DFT results

We ran PBE+D3(BJ) on Al<sub>4</sub>In<sub>4</sub>Te<sub>2</sub>Se<sub>3</sub>S<sub>3</sub> [P3m1] and found that its formation energy per atom is -0.50 eV atom⁻¹.
When an atomically thin sheet of stibnite Sb<sub>2</sub>S<sub>3</sub> (2 layers) is calculated with PBE+D3(BJ), the computed band gap E<sub>g</sub> is 1.21 eV. In the lab, bulk Sb2S3 (stibnite, Pnma) shows a band gap of 1.72 eV.
We ran DFT-PBE on zinc incorporated on the silver sublattice (Zn<sub>Ag</sub>) (site 2 of 3) in Ag<sub>5</sub>In<sub>3</sub> [P-3m1] (1 in 20) and found that its substitutional energy is -0.06 eV.
When the (11-20) surface of AuCu<sub>3</sub>OS [R3m] (13.1 Å film) is calculated with hybrid DFT (HSE06), the electron affinity is 3.78 eV.
We ran rVV10 on the (110) surface of ordered Hf<sub>0.5</sub>Zr<sub>0.5</sub>N [P4/mmm] (4.5 Å film) and found that its work function Φ is 3.28 eV.
We ran HSEsol on Ba substituting for La in KLaTi2O6 [P4/mmm] (1 in 4) (remark: doubtful) and found that its net magnetic moment of the simulation cell (spin only) is 0.000 μ_B and its maximum local spin moment is 0.000 μ_B.
When WTiO<sub>4</sub> [I-4m2] is calculated with DFT-PBE, the volume is 11.2 Å³ per atom.
When the (100) surface of In<sub>3</sub>GaTe<sub>2</sub>Se<sub>2</sub> [C2] (4.1 Å film) is calculated with DFT (r2SCAN), the mean NN distance is 2.662 Å, the film thickness (nucleus to nucleus) is 3.138 Å and the closest atom–atom distance is 2.453 Å.
We ran PW91 on phosphorus incorporated on the sulfur sublattice (P<sub>S</sub>) in a sheet of ordered Ta<sub>2</sub>Se<sub>0.5</sub>S<sub>0.5</sub> (1 in 4) (remark: doubtful) and found that its work function Φ is 3.75 eV.
We ran DFT-PBE on Ga<sub>2</sub>Al<sub>2</sub>SiO<sub>8</sub> [C2/m] and found that its lowest zone-center optical phonon frequency (negative if imaginary) is 106.6 1/cm.
When bismuth incorporated on the selenium sublattice (Bi<sub>Se</sub>) in HfSSe [P3m1] (11.1% Bi) is calculated with PBE+D3(BJ), the unit cell dimension a is 3.642 Å, the c-axis length is 6.035 Å, the avg. dopant–NN distance (3 neighbors) is 3.025 Å and the change in average atomic volume is 1.083 %.
We ran HSE06@PBE on the (110) surface of rock salt CaO (3.4 Å film) and found that its computed band gap E<sub>g</sub> is 3.72 eV. In experiments on bulk CaO (Fm-3m), the band gap is 6.9 eV (direct, from optical data).
We ran MACE-MPA-0+D3(BJ) (machine-learned potential) on neutral antisite gallium on the phosphorus sublattice (Ga<sub>P</sub>) (site 2 of 3) in In<sub>4</sub>GaP<sub>3</sub>As<sub>2</sub> [Cm] (30-atom cell, from the pure elements) and found that its formation energy E<sub>f</sub> is 1.30 eV.
When nitrogen incorporated on the carbon sublattice (N<sub>C</sub>) in Al<sub>2</sub>CS [R3m] (1 in 7) is calculated with DFT (LDA) (remark: doubtful: it includes the strain energy of another functional's geometry), the substitutional energy is -2.61 eV.
When an atomically thin sheet of Fe<sub>2</sub>PAsSe<sub>6</sub> [Cm] (1 layer) is calculated with rev-vdW-DF2, the cleaving energy is 0.36 J/m2.
We ran DFT-PBEsol on the (100) surface of Y<sub>3</sub>Ru [Pnma] (7.2 Å film) and found that its surface energy per unit area is 1.09 J/m2.